tetragonal Cs₂CdI₂Cl₂ (I4/mmm) / r2SCAN shifted to the HSE06 gap + spin-orbit coupling / E_onset (direct absorption, α = 1/μm): 3.36 eV / computed blueshift of the absorption onset from the bandgap: 0.25 eV / E_onset (direct absorption, α = 10/μm): 4.45 eV / direct absorption coefficient at 589 nm: 0.00 per μm / ideal solar cell efficiency for a 0.5 μm thick absorber with direct absorption only: 2.0 %
DyNi10Si2 (P4/nmm) / r2SCAN / product of resistivity and electron mean free path along the least favourable axis: 21.9 ×10⁻¹⁶ Ω m²
trigonal Sr₂Pd₁₂P₇ (P3̄) / r2SCAN / volume per atom: 16.1 Å3/atom
trigonal Ba₆Ca₂Ru₃TaO₁₈ (P3m1) / r2SCAN / mean Bader atomic volume of barium: 23.5 Å3 / mean Bader atomic volume of calcium: 10.6 Å3 / mean Bader atomic volume of ruthenium: 9.6 Å3 / mean Bader atomic volume of tantalum: 8.9 Å3 / mean Bader atomic volume of oxygen: 13.8 Å3
Y2BiH3 (C2/m) / r2SCAN / minimum Y–H interatomic distance: 2.13 Å / smallest hydrogen–hydrogen separation d_min: 2.17 Å / minimum Y–Bi interatomic distance: 3.15 Å
tetragonal Y₂NiN₂ (I4/mmm) / r2SCAN / average Bader charge of Y: 1.90 e / average Bader charge of Ni: -0.21 e / average Bader charge of N: -1.79 e
KNaCa2Cl6 (R3) / r2SCAN+rVV10 shifted to the HSE06 gap / no(589 nm): 1.64 / refractive index along the c axis at 589 nm: 1.63
Sc6RuGe2 (P-62m) / r2SCAN / EFG tensor eigenvalue Vzz for Ru: 6.73 ×10²¹ V/m² / ruthenium electric field gradient (EFG) asymmetry parameter: 0.00 / modulus of the ruthenium nuclear quadrupole coupling e²Qq/h: 74.9 MHz / highest-frequency Ru NQR line: 22.5 MHz / EFG tensor eigenvalue Vzz for Ge: 1.97 ×10²¹ V/m² / germanium electric field gradient (EFG) asymmetry parameter: 0.00
monoclinic RbSrRu₂O₈ (C2/m) / r2SCAN / computed energy band gap: 0.00 eV
Sr2ZnGe2Si (P63/mmc) / r2SCAN / modulus of the zinc nuclear quadrupole coupling e²Qq/h: 36.6 MHz / highest-frequency Zn NQR line: 11.0 MHz / EFG tensor eigenvalue Vzz for Ge: -7.00 ×10²¹ V/m² / germanium electric field gradient (EFG) asymmetry parameter: 0.00 / modulus of the germanium nuclear quadrupole coupling e²Qq/h: 33.2 MHz / highest-frequency Ge NQR line: 5.53 MHz
hexagonal Ca₂Sn₃Bi₃ (P6̄2m) / r2SCAN+rVV10 / density of states at the Fermi energy: 0.34 per eV per atom
orthorhombic Rh₂SiSb (Pmc2₁) / r2SCAN / avg. Im ε_inter for λ from 800 to 2500 nm: 11